{"compound": "In6Al4As8SbP", "space_group": "P1", "method": "PBEsol", "E_f [eV per atom]": -0.26}
{"compound": "Be2Ge2As3P", "space_group": "Pm", "method": "PET-OMat-S (machine-learned potential)", "E_f [eV per atom]": -0.15}
{"compound": "Ga3Al2AsSb4", "space_group": "Imm2", "method": "LDA", "remark": "doubtful: it includes the strain energy of another functional's geometry", "E_f [eV per atom]": -0.15}
{"compound": "NbMoN2", "space_group": "Pmm2", "method": "PET-OMAD-S (machine-learned potential)", "E_f [eV per atom]": -0.96}
{"compound": "ordered In0.75Ga0.25Sb", "space_group": "P-43m", "method": "PET-MAD-S 1.6 (machine-learned potential)", "E_f [eV per atom]": -0.23}
{"compound": "Zr3CN", "space_group": "R3c", "method": "PET-OMat-S (machine-learned potential)", "E_f [eV per atom]": -1.10}
{"compound": "Co3Pt2Al intermetallic", "space_group": "P2/m", "method": "PBE", "E_f [eV per atom]": -0.24}
{"compound": "SrCaCd4Sb4", "space_group": "C2/m", "method": "r²SCAN+rVV10", "E_f [eV per atom]": -0.60}
{"compound": "PtSn2SSe5", "space_group": "Cm", "method": "PBE+D3(BJ)", "E_f [eV per atom]": -0.41}
{"compound": "Nb3S2O2", "space_group": "Pm", "method": "MACE-MPA-0 (machine-learned potential)", "E_f [eV per atom]": -1.51}
{"compound": "TaNb2N3 (tantalum niobium nitride)", "space_group": "R32", "method": "PET-OMAD-S (machine-learned potential)", "E_f [eV per atom]": -1.36}
{"compound": "BiSbSeTe2", "space_group": "Pm", "system": "two-dimensional crystal, 1 ML", "method": "PET-OMAD-S+D3(BJ) (machine-learned potential)", "E_f [eV per atom]": -0.07}
{"compound": "rock-salt LaTe", "space_group": "Fm-3m", "observed": "formation enthalpy = -279.2 kJ/mol (298 K, Knudsen effusion mass spectrometry)", "method": "r2SCAN", "remark": "doubtful: it includes the strain energy of another functional's geometry", "E_f [eV per atom]": -1.83}
{"compound": "HfZrGeSiO8", "space_group": "I-4", "method": "PBE", "E_f [eV per atom]": -2.83}
{"compound": "ordered SnS1.25Se0.75", "space_group": "Cm", "system": "two-dimensional crystal, 1 ML", "method": "optB88-vdW", "remark": "doubtful: it includes the strain energy of another functional's geometry", "E_f [eV per atom]": -0.29}
{"compound": "Hf2ZrTiO8 (hafnium zirconium titanium oxide)", "space_group": "C222", "method": "PBE", "E_f [eV per atom]": -3.40}